Simulation summary

DD-PBE0 on HSE06 geometries run on baddeleyite-type hafnia, complex formed by Al on the Hf site and F on the O site (Al_{Hf}–F_{O}), charge +1, spin 1/2, on the O site with 3 Hf at a mean 2.08 Å, about C1 symmetry, nucleus: O with 3 Hf at 2.05 to 2.15 Å, 2.67 Å from the atom with the most spin (remark: a lower, rearranged state exists; the sign means little, as η is near 1) finished: electric quadrupole interaction constant eQV_zz/h of O-17 = 0.62 MHz
PBEsol on HSE06 geometries run on α-aluminum oxide (space group R-3c, rhombohedral), complex formed by Si on the Al site and an O vacancy (Si_{Al}–V_{O}), charge -2, spin 1/2, about C1 symmetry, nucleus: O with 3 Al at 1.78 to 1.85 Å, 2.37 Å from the atom with the most spin (remark: the sign means little, as η is near 1) finished: electric quadrupole interaction constant eQV_zz/h of O-17 = -2.06 MHz
r²SCAN on HSE06 geometries run on quartz (silica) (space group P3221, trigonal), complex formed by P on the Si site and a native O interstitial (P_{Si}–O_{i}), charge 0, spin 1/2, about C2 symmetry, nucleus: O with 1 Si at 1.61 Å and 1 P at 1.65 Å, 2.14 Å from the atom with the most spin, mean of 2 alike finished: electric quadrupole interaction constant eQV_zz/h of O-17 = -6.45 MHz, Voronoi spin population of the atom = 0.129 electrons